First-principles data

DFT-PBEsol gives the band of the rock of CH3 bonded to C (mixed with the C-C stretch of CH2 bonded to C and Si; wag of CH2 bonded to C and Si; the lower in wavenumber of 2 such; one mode per cell) at the reacting site before the step O-H* + O-Si(nPr)Cl2* → (O)2Si(nPr)Cl* + HCl (earlier: Si(nPr)Cl3 binds at O-H and loses Cl as HCl) on amorphous SiO2 surface model (OH coverage = 4.1 nm⁻²) (1.5 nm² per periodic cell) (remark: such values missed their lab check in r2SCAN+rVV10; one small patch, and a learned potential made the glass) a harmonic wavenumber of 1055 cm⁻¹.